Calculated properties

crystal & space group & case & functional & elastic strain energy [meV/atom] & mean in-plane normal stress in the tension-positive convention [GPa] \\
\hline
LuInGa₂O₆ & R3, No. 146 & under biaxial strain of +1.6% in the (0001) plane, other dimensions fixed & PBEsol & 7.782 & 7.074 \\